DFT results

r2SCAN+rVV10 shifted to the HSE06 gap predicts that CsKSiOSe$_2$ in P$\bar{1}$, #2 has a refractive index for 589 nm light polarised at an angle of 41° to the a-axis of 1.84, an index of refraction at 589 nm for light polarized 47° from the c-axis of 1.89 and a refractive index for 589 nm light polarised at an angle of 42° to the b-axis of 2.09. r2SCAN+rVV10 shifted to the HSE06 gap predicts that BaIn$_2$Te$_2$S$_2$ in Cccm, #66 has a n (E ∥ a, λ = 589 nm) of 2.87, a real part of the refractive index for E ∥ b at 589 nm of 2.39 and a refractive index n in the crystallographic c direction at λ = 589 nm of 2.84. r2SCAN+rVV10 shifted to the HSE06 gap gives C26H24N2NiO2S4 in P-1 a refractive index for 589 nm light polarised at an angle of 31° to the b-axis of 1.72, an index of refraction at 589 nm for light polarized 25° from the c-axis of 1.85 and a refractive index for 589 nm light polarised at an angle of 39° to the a-axis of 2.09. r2SCAN+U+rVV10 shifted to the HSE06 gap predicts that RbCoBr$_4$ in I4$_1$/amd, #141 has a RI at 589 nm (polarization ⊥ c) of 2.11 and a refractive index n in the crystallographic c direction at λ = 589 nm of 2.55. r2SCAN+rVV10 shifted to the HSE06 gap predicts that CsRuSe$_2$ in C2/c, #15 has a refractive index for 589 nm light polarised at an angle of 33° to the a-axis of 2.78, a real part of the refractive index for E ∥ b at 589 nm of 2.79 and an index of refraction at 589 nm for light polarized 12° from the c-axis of 4.01. r2SCAN+rVV10 shifted to the HSE06 gap predicts that Tl$_2$CrS$_3$ in C2/c, #15 has a refractive index for 589 nm light polarised at an angle of 30° to the a-axis of 2.99, an index of refraction at 589 nm for light polarized 22° from the c-axis of 3.44 and a refractive index n for 589 nm light polarised nearly perpendicular to (010) of 3.55. r2SCAN+rVV10 shifted to the HSE06 gap predicts that AgGe$_2$AsSe$_6$ in C2/c, #15 has a real part of the refractive index for E ∥ b at 589 nm of 3.60, a refractive index for 589 nm light polarised at an angle of 34° to the a-axis of 3.68 and an index of refraction at 589 nm for light polarized 53° from the c-axis of 4.63. r2SCAN shifted to the HSE06 gap predicts that Ca$_3$ZnGe$_5$O$_{14}$ in P321, #150 has a RI at 589 nm (polarization ⊥ c) of 1.79 and a refractive index n in the crystallographic c direction at λ = 589 nm of 1.84.